Simulation summary

Q: What does r2SCAN+rVV10 give for HfSc₂Te₄ (C2/m)?
A: The electron occupation of the 3d subshell per scandium atom is 1.8, the band center ε_3d − E_F of occupied Sc states is -2.76 eV, the electron occupation of the 5d subshell per hafnium atom is 3.1, the electron occupation of the 5s subshell per tellurium atom is 1.7, the band center ε_5s − E_F of occupied Te states is -12.05 eV and the electron occupation of the 5p subshell per tellurium atom is 4.5.

Task: estimate the r2SCAN+rVV10 result for C₁₂H₈FeN₂ (P2₁/m).
Answer: electron occupation of the 2p subshell per nitrogen atom 3.5, centre of gravity of the occupied N 2p states with respect to the top of the valence band -3.90 eV, electron occupation of the 1s subshell per hydrogen atom 0.7, centre of gravity of the occupied H 1s states with respect to the top of the valence band -6.75 eV, electron occupation of the 3d subshell per iron atom 6.7 and centre of gravity of the occupied Fe 3d states with respect to the top of the valence band -0.61 eV

Q: What does r2SCAN+rVV10 give for Sr3GaAs3 (Pnma)?
A: The electron occupation of the 4s subshell per gallium atom is 1.1, the centre of gravity of the occupied Ga 4s states with respect to the top of the valence band is -7.07 eV, the electron occupation of the 4p subshell per gallium atom is 2.0, the electron occupation of the 4s subshell per arsenic atom is 1.7, the centre of gravity of the occupied As 4s states with respect to the top of the valence band is -9.75 eV and the electron occupation of the 4p subshell per arsenic atom is 4.5.

Q: What does r²SCAN give for Pt₃FeTi (C2/c)?
A: The electron occupation of the 3d subshell per titanium atom is 2.8, the band center ε_3d − E_F of occupied Ti states is -2.58 eV, the electron occupation of the 3d subshell per iron atom is 6.5, the band center ε_3d − E_F of occupied Fe states is -3.31 eV, the electron occupation of the 5d subshell per platinum atom is 9.0 and the band center ε_5d − E_F of occupied Pt states is -3.77 eV.

Task: estimate the r²SCAN result for Sc5ZnIn3 (P63/mcm).
Answer: electron occupation of the 3d subshell per scandium atom 1.8, band center ε_3d − E_F of occupied Sc states -1.35 eV, electron occupation of the 3d subshell per zinc atom 10, band center ε_3d − E_F of occupied Zn states -7.36 eV, electron occupation of the 5s subshell per indium atom 1.3 and band center ε_5s − E_F of occupied In states -5.71 eV

Q: What does r2SCAN+rVV10 give for C8H20Cl4CuN2O4 (P21/c)?
A: The electron occupation of the 2p subshell per nitrogen atom is 3.9, the centre of gravity of the occupied N 2p states with respect to the top of the valence band is -8.07 eV, the electron occupation of the 1s subshell per hydrogen atom is 0.6, the centre of gravity of the occupied H 1s states with respect to the top of the valence band is -6.46 eV, the electron occupation of the 3d subshell per copper atom is 9.4 and the centre of gravity of the occupied Cu 3d states with respect to the top of the valence band is -2.16 eV.

Task: estimate the r²SCAN result for Zr2CoPt9 (P4/mmm).
Answer: electron occupation of the 4d subshell per zirconium atom 2.9, band center ε_4d − E_F of occupied Zr states -3.82 eV, electron occupation of the 3d subshell per cobalt atom 7.4, band center ε_3d − E_F of occupied Co states -3.22 eV, electron occupation of the 5d subshell per platinum atom 9.0 and band center ε_5d − E_F of occupied Pt states -3.59 eV

Q: What does r²SCAN give for Al₂Pd₂Sr₃ (Pbcm)?
A: The electron occupation of the 4d subshell per palladium atom is 9.5, the band center ε_4d − E_F of occupied Pd states is -3.10 eV, the electron occupation of the 3p subshell per aluminum atom is 2.8 and the band center ε_3p − E_F of occupied Al states is -1.60 eV.

Q: What does r²SCAN give for PtInTe (Pca21)?
A: The electron occupation of the 5d subshell per platinum atom is 9.0, the band center ε_5d − E_F of occupied Pt states is -3.21 eV, the electron occupation of the 5s subshell per indium atom is 1.3, the band center ε_5s − E_F of occupied In states is -4.95 eV, the electron occupation of the 5p subshell per indium atom is 1.8 and the electron occupation of the 5s subshell per tellurium atom is 1.8.

Task: estimate the r²SCAN result for ordered Mg₀.₅Zn₀.₅Ag (P4/mmm).
Answer: electron occupation of the 4d subshell per silver atom 9.9, band center ε_4d − E_F of occupied Ag states -5.40 eV, electron occupation of the 3d subshell per zinc atom 10 and band center ε_3d − E_F of occupied Zn states -7.68 eV

Q: What does r2SCAN+rVV10 give for Cd₂PbCs₂Te₄ (C2/m)?
A: The electron occupation of the 5p subshell per cesium atom is 6.0, the centre of gravity of the occupied Cs 5p states with respect to the top of the valence band is -8.72 eV, the electron occupation of the 6s subshell per lead atom is 2.0, the centre of gravity of the occupied Pb 6s states with respect to the top of the valence band is -7.22 eV, the electron occupation of the 6p subshell per lead atom is 1.8 and the electron occupation of the 4d subshell per cadmium atom is 10.

Q: What does r2SCAN+rVV10 give for ZnCd₂Hg₂Se₅ (I4̄m2)?
A: The electron occupation of the 4p subshell per selenium atom is 5.1 and the centre of gravity of the occupied Se 4p states with respect to the top of the valence band is -2.43 eV.

Task: estimate the r2SCAN+U result for MoAmEu₂O₆ (P1̄).
Answer: electron occupation of the 5f subshell per americium atom 6.2, band center ε_5f − E_F of occupied Am states -1.19 eV, electron occupation of the 4d subshell per molybdenum atom 3.8, band center ε_4d − E_F of occupied Mo states -4.40 eV, electron occupation of the 2p subshell per oxygen atom 4.8 and band center ε_2p − E_F of occupied O states -4.32 eV

Task: estimate the r²SCAN result for NiAl3 (Pnma).
Answer: electron occupation of the 3d subshell per nickel atom 8.9, band center ε_3d − E_F of occupied Ni states -2.87 eV, electron occupation of the 3p subshell per aluminum atom 2.2 and band center ε_3p − E_F of occupied Al states -4.25 eV

Q: What does r2SCAN+U give for FeCO₃ (C2/c)?
A: The electron occupation of the 3d subshell per iron atom is 6.2, the centre of gravity of the occupied Fe 3d states with respect to the top of the valence band is -3.25 eV, the electron occupation of the 2p subshell per carbon atom is 1.4, the centre of gravity of the occupied C 2p states with respect to the top of the valence band is -7.86 eV, the electron occupation of the 2p subshell per oxygen atom is 4.9 and the centre of gravity of the occupied O 2p states with respect to the top of the valence band is -5.05 eV.

Task: estimate the r²SCAN result for Co₉TbSi₄ (I4/mcm).
Answer: electron occupation of the 5d subshell per terbium atom 2.3, band center ε_5d − E_F of occupied Tb states -3.03 eV, electron occupation of the 3d subshell per cobalt atom 7.9, band center ε_3d − E_F of occupied Co states -2.44 eV, electron occupation of the 3p subshell per silicon atom 3.1 and band center ε_3p − E_F of occupied Si states -4.46 eV

Task: estimate the r²SCAN result for SnRuY (Pnma).
Answer: electron occupation of the 4d subshell per yttrium atom 2.0, band center ε_4d − E_F of occupied Y states -2.09 eV, electron occupation of the 4d subshell per ruthenium atom 7.6, band center ε_4d − E_F of occupied Ru states -1.68 eV, electron occupation of the 5s subshell per tin atom 1.3 and band center ε_5s − E_F of occupied Sn states -7.93 eV

Q: What does r²SCAN give for Zn₄Ni₂La (P4₂/mnm)?
A: The electron occupation of the 3d subshell per zinc atom is 10 and the band center ε_3d − E_F of occupied Zn states is -7.46 eV.

Task: estimate the r²SCAN result for SnIrLa₄ (P2₁/m).
Answer: electron occupation of the 5d subshell per lanthanum atom 2.1, band center ε_5d − E_F of occupied La states -1.70 eV, electron occupation of the 4f subshell per lanthanum atom 0.2, band center ε_4f − E_F of occupied La states -1.67 eV, electron occupation of the 5d subshell per iridium atom 7.9 and band center ε_5d − E_F of occupied Ir states -2.83 eV

Q: What does r²SCAN give for Sn₃Fe (I4₁/acd)?
A: The electron occupation of the 3d subshell per iron atom is 6.8, the band center ε_3d − E_F of occupied Fe states is -2.53 eV, the electron occupation of the 5s subshell per tin atom is 1.5, the band center ε_5s − E_F of occupied Sn states is -7.28 eV, the electron occupation of the 5p subshell per tin atom is 2.6 and the band center ε_5p − E_F of occupied Sn states is -3.42 eV.

Task: estimate the r2SCAN+rVV10 result for Bi₄Mg₂CaSr (I4mm).
Answer: electron occupation of the 6s subshell per bismuth atom 1.9, band center ε_6s − E_F of occupied Bi states -10.85 eV, electron occupation of the 6p subshell per bismuth atom 4.2 and band center ε_6p − E_F of occupied Bi states -2.35 eV

Task: estimate the r2SCAN+rVV10 result for LiCs₂GeBr₅ (Cmc2₁).
Answer: electron occupation of the 5p subshell per cesium atom 6.0, centre of gravity of the occupied Cs 5p states with respect to the top of the valence band -6.96 eV, electron occupation of the 4s subshell per germanium atom 2.0, centre of gravity of the occupied Ge 4s states with respect to the top of the valence band -5.93 eV, electron occupation of the 4p subshell per germanium atom 1.6 and electron occupation of the 4p subshell per bromine atom 5.6

Q: What does r²SCAN give for Ni4SiB (Pnma)?
A: The electron occupation of the 3d subshell per nickel atom is 8.9, the band center ε_3d − E_F of occupied Ni states is -2.23 eV, the electron occupation of the 3p subshell per silicon atom is 3.0, the band center ε_3p − E_F of occupied Si states is -4.95 eV, the electron occupation of the 2p subshell per boron atom is 2.8 and the band center ε_2p − E_F of occupied B states is -4.74 eV.

Q: What does r²SCAN give for AlSO₅H (C2/c)?
A: The electron occupation of the 3p subshell per aluminum atom is 0.8, the centre of gravity of the occupied Al 3p states with respect to the top of the valence band is -6.05 eV, the electron occupation of the 1s subshell per hydrogen atom is 0.3, the centre of gravity of the occupied H 1s states with respect to the top of the valence band is -5.49 eV, the electron occupation of the 3p subshell per sulfur atom is 1.2 and the centre of gravity of the occupied S 3p states with respect to the top of the valence band is -6.86 eV.